Simulation summary

Task: estimate the DFT-r2SCAN result for MnFe in Imma.
Answer: magnetization M 0.00 μB per atom

Q: What does r²SCAN+U give for K4Mn2O7 in C2/m, No. 12?
A: The magnetization M is 0.00 μB per atom.

Q: What does DFT-r2SCAN give for Ga3RhSc2 in P6_3/mmc, No. 194?
A: The magnetization M is 0.05 μB per atom.

Q: What does r²SCAN+U give for CaCoO10Si4 in Ccce, No. 68?
A: The magnetization M is 0.19 μB per atom.

Q: What does r²SCAN+U give for V5O12 in P1?
A: The magnetization M is 0.06 μB per atom.

Q: What does DFT-r2SCAN give for Ga2La4N in C2/m, No. 12?
A: The magnetization M is 0.00 μB per atom.

Q: What does r²SCAN+U give for LaO24P6Ti4 in P1, No. 1?
A: The magnetization M is 0.03 μB per atom.

Q: What does DFT-r2SCAN give for Mn2NiZn in P4mm, No. 99?
A: The magnetization M is 0.00 μB per atom.

Task: estimate the r²SCAN+rVV10 result for Br6ClOs in C2/c, No. 15.
Answer: magnetization M 0.00 μB per atom

Q: What does r²SCAN+rVV10 give for BrI5Nb in Cm, No. 8?
A: The magnetization M is 0.00 μB per atom.

Q: What does r²SCAN+rVV10 give for ordered CrSe0.5S1.5 in P3m1, No. 156?
A: The magnetization M is 0.00 μB per atom.

Task: estimate the DFT-r2SCAN result for As2NbNiSr in I-4m2, No. 119.
Answer: magnetization M 0.10 μB per atom